Calculated properties

Pt2SrGeSi [No. 129] by PBEsol -> formation energy -0.88 eV/atom
MnSeS [No. 156], 3 + 3 superlattice by mBEEF (remark: doubtful: it includes the strain energy of another functional's geometry) -> formation energy -0.58 eV/atom
Cu2Ag [No. 63] by optB88-vdW (remark: doubtful: it includes the strain energy of another functional's geometry) -> formation energy 0.10 eV/atom
SnGeSe4 [I-4], 1 + 1 superlattice by r²SCAN -> formation energy -0.35 eV/atom